Calculated properties

Task: estimate the r2SCAN result for ScAgGe2 in P4/mmm.
Answer: reflectance (450 nm) 62 %, reflectance (550 nm) 62 %, reflectance (633 nm) 63 % and reflectance (650 nm) 63 %